First-principles data

According to rev-vdW-DF2, the reaction Ru(cymene)(tmm)* + O* → Ru(cymene)* + CH2C(CH2)CH2O* on Ru(0001) precovered with 7.5 O per nm² (1.59 nm² cell, cymene: p-cymene, tmm: trimethylenemethane) (remark: this method missed its lab check on clean surfaces' barriers; only an estimate, as no saddle converged) has an E$_a$ relative to separately adsorbed reactants of 0.72 eV.

At the RPBE//rev-vdW-DF2 level, the reaction NH3* + Br* → NH2* + HBr* on Si-terminated ZrSi2(021) (axes c < a < b) shows an E$_a$ relative to separately adsorbed reactants of 1.43 eV.